Q: What does r2SCAN+rVV10 give for SiMe3Cl adsorbed on GaN(10-10), with one OH on each top Ga and one H on each top N (molecularly adsorbed at 1.01 per nm²) (remark: at best metastable, as a reacted form is lower in r2SCAN+rVV10)?
A: The minimum non-bonding separation of adsorbate Cl from surface H is 2.62 Å and the largest change in Si-Cl bond length on adsorption is 0.026 Å.